Simulation summary

- Ga3 Mn2 (P4/m), spins alternating (001) planes: r²SCAN cell volume per atom 14.4 Å³ per atom
- W2ZnC (R-3m): PET-OMAD-S (machine-learned potential) cell volume per atom 12.8 Å³ per atom
- Au1 Ca2 Pt1 (Amm2): r2SCAN+SOC cell volume per atom 23.9 Å³ per atom
- Cr1 Rb1 S2 (C2/c): PBEsol cell volume per atom 25.5 Å³ per atom